Calculations on a neutral Se vacancy (V_Se) (site 3 of 7) in monoclinic TaW₃SSe₇ (space group #8) (24-atom simulation cell) with EV93 yield a mean density of states in a window of roughly ±0.4 eV centred on E_F of 0.140 states/eV per atom.
Calculations on Br replacing S (Br_S) in cubic Rh₃Bi₂S₂ (space group #199) (1 out of 8) with HSE06 (remark: doubtful: the cells may differ in a second way, such as a distortion that only some of them made, so their differences needn't come from the stated change) yield a mean density of states in a window of roughly ±0.4 eV centred on E_F of 0.323 states/eV per atom.
With optB88-vdW, we obtain for Cl replacing N (Cl_N) (site 1 of 4) in tetragonal ZrTi₆N₇ (space group #139) (x_Cl = 14.3%) a mean density of states in a window of roughly ±0.4 eV centred on E_F of 0.469 states/eV per atom.
Calculations on LuCrO4 (space group I41/amd) with HSE06 yield a mean density of states in a window of roughly ±0.4 eV centred on E_F of 0.002 states/eV per atom and a largest on-site spin moment of 0.863 μB.
Calculations on tetragonal Co₃Si (space group #139) with GGA-PBEsol yield a mean density of states in a window of roughly ±0.4 eV centred on E_F of 1.263 states/eV per atom, a degree of spin polarisation around E_F of -26.91 % and a largest on-site spin moment of 1.250 μB.
Calculations on tetragonal Y₂Co₄GaGe₃ (space group #115) with GAM yield a mean density of states in a window of roughly ±0.4 eV centred on E_F of 0.818 states/eV per atom.
Calculations on monoclinic Ba₂InTe₄ (space group #11) with SCAN+rVV10 yield a mean density of states in a window of roughly ±0.4 eV centred on E_F of 0.074 states/eV per atom.
Calculations on a neutral Al vacancy (V_Al) (next to 8 Al, 3 Mo and 1 Ta) in monoclinic TaNbMoAl₉ (space group #8) (36-atom simulation cell) with r²SCAN yield a mean density of states in a window of roughly ±0.4 eV centred on E_F of 0.195 states/eV per atom, a total spin magnetic moment of the cell of 0.000 μB and a largest on-site spin moment of 0.000 μB.